Simulation summary

murdochite-type MnMg6O8, +1% [001] uniaxial strain, lateral dimensions fixed by GGA-PBEsol → mean nearest-neighbour distance 2.009 angstrom, minimum first-shell distance around O 1.912 angstrom, longest O bond length in the first coordination shell 2.120 angstrom
PbN3Br (space group P2_1/m), lattice fixed to that of PbN3Cl by r²SCAN → mean nearest-neighbour distance 1.851 angstrom, average Br-site bond length (16 nearest neighbors) 3.343 angstrom
TiMoRu2 intermetallic (space group P4/mmm), (100) biaxial strain, ε∥ = +1.6%, ε⊥ = 0 by r²SCAN → mean nearest-neighbour distance 2.665 angstrom, minimum first-shell distance around Ti 2.631 angstrom, longest Ti bond length in the first coordination shell 2.631 angstrom
FePt2Zn intermetallic (space group Pmmm), two-up, one-down spin sequence by GGA-PBEsol → mean nearest-neighbour distance 2.650 angstrom
platinum boride (PtB) (space group Cmcm), lattice fixed to that of NiB by r²SCAN → mean nearest-neighbour distance 1.918 angstrom, average Pt-site bond length (7 nearest neighbors) 2.154 angstrom
Mo4Co2NiAg intermetallic (space group Pmm2), lattice fixed to that of Mo4Co2CuNi by r²SCAN → mean nearest-neighbour distance 2.563 angstrom, average Ag-site bond length (12 nearest neighbors) 2.683 angstrom
AuRhO2 (space group R-3m), +5.4% shear strain between [1-100] and [0001] by HSE → mean nearest-neighbour distance 2.042 angstrom
ZrW3S6Te2 (space group Imm2), +2% [001] uniaxial strain, lateral dimensions fixed by r²SCAN+D3(BJ) → mean nearest-neighbour distance 2.483 angstrom, minimum first-shell distance around Te 2.729 angstrom, longest Te bond length in the first coordination shell 2.744 angstrom